First-principles data

1. a-In-Ga-Zn-O with an In:Ga:Zn atomic ratio of 3:1:1: r2SCAN (remark: a learned potential made the glass) P(CN = 4) for In 2 %, P(CN = 5) for In 44 %, P(CN = 6) for In 53 %, P(CN = 7) for In 1 %
2. amorphous InGaO_x with In/Ga = 1/2 (atomic ratio): r2SCAN (remark: a learned potential made the glass) P(CN = 4) for In 3 %, P(CN = 5) for In 47 %, P(CN = 6) for In 48 %, P(CN = 7) for In 2 %
3. a-In-Ga-Zn-O with an In:Ga:Zn atomic ratio of 5:1:3: r2SCAN (remark: a learned potential made the glass) P(CN = 4) for In 1 %, P(CN = 5) for In 45 %, P(CN = 6) for In 54 %, P(CN = 7) for In 0 %
4. a-In-Sn-Zn-O with an In:Sn:Zn atomic ratio of 3:1:2: r2SCAN (remark: a learned potential made the glass; not checked against measurements) P(CN = 4) for In 2 %, P(CN = 5) for In 36 %, P(CN = 6) for In 60 %, P(CN = 7) for In 2 %
5. amorphous InGaZnO4 (cooled at 270 K/ps): r2SCAN (remark: a learned potential made the glass) P(CN = 4) for In 3 %, P(CN = 5) for In 48 %, P(CN = 6) for In 48 %, P(CN = 7) for In 1 %
6. amorphous InSnO_x with In/Sn = 1/1 (atomic ratio): r2SCAN (remark: a learned potential made the glass; not checked against measurements) P(CN = 4) for In 2 %, P(CN = 5) for In 34 %, P(CN = 6) for In 61 %, P(CN = 7) for In 3 %
7. a-In-Si-Zn-O with an In:Si:Zn atomic ratio of 3:1:2: r2SCAN (remark: a learned potential made the glass; not checked against measurements) P(CN = 4) for In 1 %, P(CN = 5) for In 43 %, P(CN = 6) for In 54 %, P(CN = 7) for In 2 %